Computed values

compound & symmetry & functional & result \\
\hline
NaSrAlF$_{6}$ & Pna2$_{1}$, no. 33 & HSE06 & theoretical minimum direct energy gap 9.56 eV; theoretical band-gap energy (incl. SOC) 9.56 eV \\
SrLaAgS$_{3}$ & Cmcm, no. 63 & r2SCAN+rVV10 & theoretical minimum direct energy gap 2.46 eV \\
Cs2Pt3NpS6 & Fmmm & HSE06 & theoretical minimum direct energy gap 2.04 eV \\
Li$_{3}$MnAmN$_{3}$ & R$\bar{3}$, no. 148 & HSE06 & theoretical minimum direct energy gap 0.64 eV \\
trigonal Na$_{4}$UO$_{2}$(CO$_{3}$)$_{3}$ & - & HSE06 & theoretical minimum direct energy gap 4.27 eV; theoretical band-gap energy (incl. SOC) 4.03 eV; theoretical direct band gap with SOC 4.03 eV \\
Be2InO2(PO4) & C2/c & HSE06 & theoretical minimum direct energy gap 5.18 eV; theoretical band-gap energy (incl. SOC) 5.16 eV \\
NbSe2I2 & C2/m & HSE06 & theoretical minimum direct energy gap 1.88 eV; theoretical band-gap energy (incl. SOC) 1.76 eV; theoretical direct band gap with SOC 1.85 eV \\
CdBO$_{2}$(OH) & P2$_{1}$/c, no. 14 & HSE06 & theoretical minimum direct energy gap 4.69 eV; theoretical band-gap energy (incl. SOC) 4.58 eV \\
LaFeGeH & P4/nmm & HSE06 & theoretical minimum direct energy gap 0.34 eV \\
AgRhMo$_{2}$O$_{8}$ & P$\bar{3}$m1, no. 164 & HSE06 & theoretical minimum direct energy gap 3.42 eV; theoretical band-gap energy (incl. SOC) 3.27 eV \\
CuCd$_{2}$GaTe$_{4}$ & I$\bar{4}$2m, no. 121 & HSE06 & theoretical minimum direct energy gap 1.34 eV; theoretical band-gap energy (incl. SOC) 1.06 eV; theoretical direct band gap with SOC 1.06 eV \\
CsFe2Cl6 & C2 & HSE06 & theoretical minimum direct energy gap 1.82 eV \\